{"compound": "Al₄P₃As", "space_group": "Amm2", "method": "r²SCAN+D4", "theoretical VBM–CBM gap [eV]": 1.7}
{"compound": "W₂PtNi", "space_group": "C2/m", "method": "GGA-PBE", "theoretical VBM–CBM gap [eV]": 0.0}
{"compound": "YSc₄InN₆", "space_group": "Cm", "system": "-3% [010] uniaxial strain", "method": "GGA-PBEsol", "theoretical VBM–CBM gap [eV]": 0.4}
{"compound": "YScGa4N6", "space_group": "Cm", "system": "+1.6% biaxial strain in the (100) plane, other dimensions held", "method": "B3LYP", "theoretical VBM–CBM gap [eV]": 4.1}
{"compound": "Li₂CuAs", "space_group": "Fm3̄m", "method": "r²SCAN+D3(BJ)", "theoretical VBM–CBM gap [eV]": 0.0}
{"compound": "beta-GaInO₃", "method": "PW91", "theoretical VBM–CBM gap [eV]": 1.4, "lab value": "band gap = 3.3 eV (β-Ga2O3 type, approximate)"}
{"compound": "TiSnS₄", "space_group": "P3̄m1", "method": "r²SCAN+rVV10", "theoretical VBM–CBM gap [eV]": 0.7}
{"compound": "SrPbSn", "space_group": "P63/mmc", "method": "HSEsol", "remark": "doubtful: the step to a band edge, which was taken from another method's bands, may not hold here", "theoretical VBM–CBM gap [eV]": 0.0}
{"compound": "LaPt₅", "space_group": "P6/mmm", "system": "(0001) biaxial strain, ε = -1.5%", "method": "PW91", "theoretical VBM–CBM gap [eV]": 0.0, "lab value": "unstrained LaPt5 (CaCu5 type, P6/mmm): band gap = 0 eV (a metal, no gap)"}
{"compound": "CsLi₃S₂", "space_group": "P3̄m1", "system": "(0001) biaxial strain, ε = +1%", "method": "HSE06@PBE", "theoretical VBM–CBM gap [eV]": 3.6}
{"compound": "GeSiO₄", "space_group": "Cmmm", "system": "(001) biaxial strain, ε = -0.75%", "method": "PBE0@PBE", "theoretical VBM–CBM gap [eV]": 5.4}
{"compound": "InAl₃O₆", "space_group": "R3", "system": "(0001) biaxial strain, ε = +1%", "method": "HSE06@PBE", "theoretical VBM–CBM gap [eV]": 5.3}
{"compound": "BiIn₂GaSe₆", "space_group": "R3", "method": "PBE0@PBE", "theoretical VBM–CBM gap [eV]": 1.7}
{"compound": "Mo2VWS8", "space_group": "P-6m2", "method": "PBE+D3(BJ)", "theoretical VBM–CBM gap [eV]": 0.0}
{"compound": "Pb₃ZrTi₂O₉", "space_group": "P4mm", "method": "DFT-LDA", "theoretical VBM–CBM gap [eV]": 1.6}
{"compound": "calcium cyanamide", "space_group": "R3̄m", "system": "(0001) biaxial strain, ε = +1%", "method": "PBE0@PBE", "theoretical VBM–CBM gap [eV]": 5.5}
{"compound": "PZT 50/50", "space_group": "P4/mmm", "system": "external pressure of 1.5 GPa", "method": "GGA-PBE", "theoretical VBM–CBM gap [eV]": 1.6}
{"compound": "Sc₅GaN₆", "space_group": "C2/m", "method": "r²SCAN", "theoretical VBM–CBM gap [eV]": 0.7}
{"compound": "baddeleyite-type TiO2", "space_group": "P21/c", "system": "-1.5% biaxial strain in the (010) plane", "method": "GGA-PBE", "theoretical VBM–CBM gap [eV]": 2.1, "lab value": "unstrained TiO2 (phase not stated): band gap = 3.2 eV"}
{"compound": "Hf₃SnO₈", "space_group": "P4̄m2", "method": "SCAN", "theoretical VBM–CBM gap [eV]": 3.2}
{"compound": "rubidium hydroxide", "space_group": "Cmcm", "system": "(001) biaxial strain, ε = +1%", "method": "PBE0@PBE", "theoretical VBM–CBM gap [eV]": 5.3}
{"compound": "Ga₂ScAlO₆", "space_group": "R3", "system": "75% unlike-species pairs, R3 ordering", "method": "DFT-LDA", "theoretical VBM–CBM gap [eV]": 4.0}
{"compound": "SbBP₂", "space_group": "P3m1", "system": "external pressure of 4.5 GPa", "method": "rSCAN", "theoretical VBM–CBM gap [eV]": 0.0}
{"compound": "W₂Si₃C₅", "space_group": "R3m", "system": "-1% [0001] uniaxial strain", "method": "GGA-PBE", "theoretical VBM–CBM gap [eV]": 0.0}
{"compound": "CoAuGeSi", "space_group": "Pmn21", "system": "-2.4% biaxial strain in the (010) plane", "method": "rev-vdW-DF2", "theoretical VBM–CBM gap [eV]": 0.0}
{"compound": "In₄GaAlAs₆", "space_group": "P3m1", "system": "(0001)-plane biaxial strain: +2.4%, cell clamped out of plane", "method": "SCAN", "remark": "doubtful: the gap is so narrow that the bands may be crossed or inverted", "theoretical VBM–CBM gap [eV]": 0.1}
{"compound": "TaNbO₅", "space_group": "Pmc2₁", "system": "[100] axis strained by -4.5%, remaining dimensions unchanged", "method": "HSE06@PBE", "theoretical VBM–CBM gap [eV]": 3.8}
{"compound": "sodium zinc orthosilicate", "space_group": "Pc", "system": "(001) biaxial strain, ε = +2.4%", "method": "HSE06@PBE", "theoretical VBM–CBM gap [eV]": 5.0}
{"compound": "NaHHf₂O₅", "space_group": "Cm", "method": "BLYP", "theoretical VBM–CBM gap [eV]": 3.0}
{"compound": "CaGaN", "space_group": "P4/nmm", "system": "(001) biaxial strain, ε = +1.6%", "method": "GGA-PBEsol", "theoretical VBM–CBM gap [eV]": 0.0}
{"compound": "lead nickel tungstate", "space_group": "Fm3̄m", "system": "+2% [001] uniaxial strain", "method": "HSE", "theoretical VBM–CBM gap [eV]": 3.5}
{"compound": "LaAuO2", "space_group": "R-3m", "method": "HSE", "theoretical VBM–CBM gap [eV]": 3.8}